First-principles data

an O vacancy near the interface of amorphous HfO2 on amorphous InGaZn4O7 (6.7 Å into the amorphous InGaZn4O7 from interface 1) was studied in hybrid DFT (HSE06) (remark: one site in one model; shallow levels aren't counted; a lower structure may be missing), where its Fermi-level-independent charge state in the band gap of amorphous InGaZn4O7 equals 2 e.

Within TASK, interstitial-type H defect near the boundary of non-crystalline Al2O3 on non-crystalline InGaZn4O7 (amorphous Al2O3 layer, 4.0 Å away from interface 1, bonded to 1 oxygen when the charge is +1 and to 2 aluminum when it is -1) (remark: one site in one model; shallow levels aren't counted) is found to have a Fermi-level-independent charge state in the band gap of amorphous InGaZn4O7 of 1 e.